Simulation summary

Calculations on intermetallic Fe$_{3}$In$_{3}$Sn$_{4}$ (Im$\bar{3}$m) with DFT-r2SCAN yield a K$_{0}$ of 64 GPa.
Calculations on MgCo$_{2}$Mn$_{2}$O$_{8}$ (magnesium cobalt manganese oxide) (Imm2) with r2SCAN+U yield a V/N of 10.2 Å³/atom.
With DFT-r2SCAN, we obtain for LaNbSi (lanthanum niobium silicide) (P4/nmm) a magnetic moment of 0.00 μB/atom.
With DFT-r2SCAN, we obtain for the intermetallic Zr$_{6}$Cu$_{7}$Zn$_{16}$ (311) surface (Fm$\bar{3}$m) an E$_{surf}$ of 1.78 J/m^2.
Calculations on Ca$_{2}$RuIrO$_{6}$ (calcium ruthenium iridium oxide) (P2$_{1}$/c) with DFT-r2SCAN (remark: the magnetic order is undecided) yield a largest site-resolved magnetic moment of 1.32 μ_B, a magnetic polarization J of 0.31 T, a modulus of the electron spin polarization P(E$_{F}$) of 96 % and an energy gain of the FM state over the most stable alternative spin configuration of 3 meV per magnetic atom.
With DFT-r2SCAN, we obtain for Sr2Ru3O10 (P-1) a formation energy from the elements of -1.64 eV/atom.
With DFT-r2SCAN, we obtain for Y$_{3}$N$_{2}$ (yttrium nitride) (R$\bar{3}$m) (remark: the magnetic order is undecided) a largest site-resolved magnetic moment of 0.10 μ_B, a magnetic polarization J of 0.02 T and an energy gain of the FM state over the most stable alternative spin configuration of 2 meV per magnetic atom.
With DFT-r2SCAN, we obtain for intermetallic PrTl$_{7}$ (Fm$\bar{3}$m) (no spin) a formation energy from the elements of -0.17 eV/atom.
Calculations on K4ZnP2 (R-3m) with LAK yield a magnetic moment of 0.00 μB/atom.
Calculations on the (100) surface of K2AuBi (Cmcm) with DFT-r2SCAN yield a VBM depth below vacuum of 1.93 eV.
With DFT-r2SCAN, we obtain for thortveitite (Sc$_{2}$Si$_{2}$O$_{7}$) (C2/m) (no spin) a K$_{0}$ of 173 GPa.
With r2SCAN+DMFT at 600 K, paramagnetic, we obtain for V$_{8}$N (vanadium nitride) (P4$_{2}$/mnm) a DMFT mass enhancement of 1.24, an electronic specific heat coefficient γ per formula unit from dynamical mean-field theory of 25.0 mJ/(mol K²), an instantaneous on-site magnetic moment m$_{inst}$ (DMFT) of 1.84 μ_B, a long-time local moment from DMFT of 0.19 μ_B and a gap in the paramagnetic DMFT spectral function of 0.0 eV.